First-principles data

- amorphous InGaZnO4 of low density (5.53 g/cm³), O atom (bonded to 3 In and 1 Zn at 1.96 to 2.25 Å), defect-free, quenched sample 7: HSE06 on r2SCAN geometries (remark: such values missed their lab check; a learned potential made the glass) ¹⁷O quadrupole coupling constant (C_Q) 1.54 MHz